the aqueous equilibrium [Ni(H2O)6]²⁺ + C2H6O7P2²⁻ ⇌ [Ni(C2H6O7P2)(H2O)4] + 2 H2O, ligand, in any protonation state: 1-hydroxyethane-1,1-diphosphonate; PBE0-D3(BJ)/SMD//B3LYP-D4 with 12 explicit outer waters (remark: the same calculation in ωB97M-V/SMD missed its lab check; the method's mean absolute error on like measurements is 2.2 log units); log K for binding at 25 °C: 10.4
formation of [Ru(NH3)4(H2O)2]³⁺ from [Ru(NH3)3(H2O)3]³⁺ and NH3 in water with loss of H2O; r2SCAN-D4/SMD//B3LYP-D4 with 12 explicit outer waters (remark: the same calculation in ωB97M-V/SMD missed its lab check; the method's mean absolute error on like measurements is 1.9 log units); log K for binding at 25 °C: 8.3
complexation equilibrium [Ni(H2O)6]²⁺ + C3H2O4²⁻ ⇌ [Ni(C3H2O4)(H2O)4] + 2 H2O in water, ligand, in any protonation state: malonate; LC-ωPBE-D3(BJ)/SMD//B3LYP-D4 with no outer waters (remark: the same calculation in ωB97M-V/SMD missed its lab check; the method's mean absolute error on like measurements is 8.8 log units); log K for binding at 25 °C: 15.3
[Bi(H2O)8]³⁺(aq) + CH2N5⁻(aq) ⇌ [Bi(CH3N5)(OH)(H2O)5]²⁺(aq) + 2 H2O, ligand, in any protonation state: 5-aminotetrazolate; PBE0-D3(BJ)/SMD//B3LYP-D4 with no outer waters (remark: the same calculation in ωB97M-V/SMD missed its lab check; the method's mean absolute error on like measurements is 8.8 log units); log K for binding at 25 °C: 11.6
complex-formation step [Ru(NO3)2(H2O)4]⁺ + NO3⁻ → [Ru(NO3)3(H2O)3] + H2O in aqueous medium, ligand, in any protonation state: nitrate; PBE0-D3(BJ)/SMD//B3LYP-D4 with no outer waters (remark: the same calculation in ωB97M-V/SMD missed its lab check; the method's mean absolute error on like measurements is 8.8 log units); log K for binding at 25 °C: 3.5
formation of [In(NH2OH)2(H2O)4]³⁺ from [In(NH2OH)(H2O)5]³⁺ and NH2OH in water with loss of H2O, ligand, in any protonation state: hydroxylamine; r2SCAN-D4/SMD//B3LYP-D4 with no outer waters (remark: the same calculation in ωB97M-V/SMD missed its lab check; the method's mean absolute error on like measurements is 8.8 log units); log K for binding at 25 °C: 4.9
[Sn(NH3)3(H2O)2]²⁺ + NH3 = [Sn(NH3)4]²⁺ + 2 H2O (aqueous); PBE0-D3(BJ)/SMD//B3LYP-D4 with no outer waters (remark: the same calculation in ωB97M-V/SMD missed its lab check; the method's mean absolute error on like measurements is 8.8 log units); log K for binding at 25 °C: 3.4
the aqueous equilibrium [Ti(H2O)6]³⁺ + F⁻ ⇌ [TiF(H2O)5]²⁺ + H2O; ωB97M-V/SMD//B3LYP-D4 with 12 explicit outer waters (remark: this method missed its lab check; the method's mean absolute error on like measurements is 1.8 log units); log K for binding at 25 °C: 9.5; ΔG°_rxn(25 °C): -54.2 kJ mol⁻¹
formation of [Hg(C6H5N3)(OH)(H2O)2]⁺ from [Hg(H2O)6]²⁺ and C6H4N3⁻ with release of 3 H2O in aqueous solution, ligand, in any protonation state: benzotriazole; ωB97M-V/C-PCM//B3LYP-D4 with no outer waters (remark: the same calculation in ωB97M-V/SMD missed its lab check); log K for binding at 25 °C: 18.7
F⁻ coordination to aqueous [RuF3(H2O)3] forming [RuF4(H2O)2]⁻ with loss of H2O; r2SCAN-D4/SMD//B3LYP-D4 with 12 explicit outer waters (remark: the same calculation in ωB97M-V/SMD missed its lab check; the method's mean absolute error on like measurements is 1.9 log units); log K for binding at 25 °C: -1.7
aqueous equilibrium [Ru(H2O)6]³⁺ + C2H4O7P2⁴⁻ ⇌ [Ru(C2H5O7P2)(OH)(H2O)3]⁻ + 2 H2O, ligand, in any protonation state: 1-hydroxyethane-1,1-diphosphonate; ωB97M-V/SMD//B3LYP-D4 with 12 explicit outer waters (remark: this method missed its lab check; the method's mean absolute error on like measurements is 1.8 log units); log K for binding at 25 °C: 22.9; ΔG°_rxn(25 °C): -130.6 kJ mol⁻¹
the aqueous equilibrium [Cu(C2H3N3)(H2O)2]⁺ + C2H3N3 ⇌ [Cu(C2H3N3)2(H2O)]⁺ + H2O, ligand, in any protonation state: 1,2,4-triazole; PBE0-D3(BJ)/SMD//B3LYP-D4 with 12 explicit outer waters (remark: the same calculation in ωB97M-V/SMD missed its lab check; the method's mean absolute error on like measurements is 2.2 log units; a structure keeps a stray imaginary mode); log K for binding at 25 °C: 4.8
the aqueous equilibrium [Ni(H2O)6]²⁺ + C10H12N2O8⁴⁻ ⇌ [Ni(C10H12N2O8)(H2O)]²⁻ + 5 H2O, ligand, in any protonation state: ethylenediaminetetraacetate; ωB97M-V/C-PCM//B3LYP-D4 with no outer waters (remark: the same calculation in ωB97M-V/SMD missed its lab check; a species may have a lower form); log K for binding at 25 °C: 57.7
formation of [In(C6H5N3)(H2O)5]³⁺ from [In(H2O)6]³⁺ and C6H5N3 in water with loss of H2O, ligand, in any protonation state: benzotriazole; r2SCAN-D4/SMD//B3LYP-D4 with 12 explicit outer waters (remark: the same calculation in ωB97M-V/SMD missed its lab check; the method's mean absolute error on like measurements is 1.9 log units); log K for binding at 25 °C: 0.5
aqueous equilibrium [TiF6]²⁻ + F⁻ ⇌ [TiF7]³⁻; ωB97M-V/SMD//B3LYP-D4 with no outer waters (remark: this method missed its lab check; the method's mean absolute error on like measurements is 8.1 log units); log K for binding at 25 °C: -17.2; ΔG°_rxn(25 °C): 97.9 kJ mol⁻¹
the aqueous equilibrium [Fe(H2O)6]³⁺ + C2H2O2S²⁻ ⇌ [Fe(C2H2O2S)(H2O)4]⁺ + 2 H2O, ligand, in any protonation state: thioglycolate; PBE0-D3(BJ)/SMD//B3LYP-D4 with 12 explicit outer waters (remark: the same calculation in ωB97M-V/SMD missed its lab check; the method's mean absolute error on like measurements is 2.2 log units; a ligand is largely a radical, so the oxidation state is only formal); log K for binding at 25 °C: 18.6
binding of C4H5NO4²⁻ to [Fe(H2O)6]³⁺ in water to give [Fe(C4H5NO4)(H2O)3]⁺ and 3 H2O, ligand, in any protonation state: iminodiacetate; r2SCAN-D4/SMD//B3LYP-D4 with 12 explicit outer waters (remark: the same calculation in ωB97M-V/SMD missed its lab check; the method's mean absolute error on like measurements is 1.9 log units; a structure keeps a stray imaginary mode); log K for binding at 25 °C: 19.0
[Ru(H2O)6]²⁺ + C2H7NO = [Ru(C2H7NO)(H2O)4]²⁺ + 2 H2O (aqueous), ligand, in any protonation state: ethanolamine; PBE0-D3(BJ)/SMD//B3LYP-D4 with no outer waters (remark: the same calculation in ωB97M-V/SMD missed its lab check; the method's mean absolute error on like measurements is 8.8 log units); log K for binding at 25 °C: 13.6
aqueous complexation reaction [Ce(H2O)8]³⁺ + C2H4NO2⁻ = [Ce(C2H4NO2)(H2O)7]²⁺ + H2O, ligand, in any protonation state: glycinate; PBE0-D3(BJ)/SMD//B3LYP-D4 with 12 explicit outer waters (remark: the same calculation in ωB97M-V/SMD missed its lab check; the method's mean absolute error on like measurements is 2.2 log units); log K for binding at 25 °C: 3.9
the aqueous equilibrium [Cu(H2O)4]⁺ + SO3²⁻ ⇌ [Cu(SO3)(H2O)2]⁻ + 2 H2O, ligand, in any protonation state: sulfite; PBE0-D3(BJ)/SMD//B3LYP-D4 with 12 explicit outer waters (remark: the same calculation in ωB97M-V/SMD missed its lab check; the method's mean absolute error on like measurements is 2.2 log units); log K for binding at 25 °C: 8.4
aqueous association reaction ZnCl(H2O)5⁺ + Cl⁻ = ZnCl2(H2O)2⁰ + 3 H2O; ωB97M-V/SMD//B3LYP-D4 with 12 explicit outer waters (remark: this method missed its lab check; the method's mean absolute error on like measurements is 1.8 log units); log K for binding at 25 °C: 1.0; ΔG°_rxn(25 °C): -6.0 kJ mol⁻¹
complexation equilibrium [Zn(H2O)6]²⁺ + Br⁻ ⇌ [ZnBr(H2O)5]⁺ + H2O in water; r2SCAN-D4/SMD//B3LYP-D4 with 12 explicit outer waters (remark: the same calculation in ωB97M-V/SMD missed its lab check; the method's mean absolute error on like measurements is 1.9 log units); log K for binding at 25 °C: -0.4
ligand substitution [In(H2O)6]³⁺ + C4H2O4²⁻ → [In(C4H3O4)(OH)(H2O)4]⁺ + H2O in water, ligand, in any protonation state: maleate; r2SCAN-D4/SMD//B3LYP-D4 with no outer waters (remark: the same calculation in ωB97M-V/SMD missed its lab check; the method's mean absolute error on like measurements is 8.8 log units); log K for binding at 25 °C: 18.3
[Ru(C3H2O4)(H2O)4]^+ + C3H2O4^2- = [Ru(C3H2O4)2(H2O)2]^- + 2 H2O (aqueous), ligand, in any protonation state: malonate; ωB97M-V/C-PCM//B3LYP-D4 with no outer waters (remark: the same calculation in ωB97M-V/SMD missed its lab check); log K for binding at 25 °C: 31.4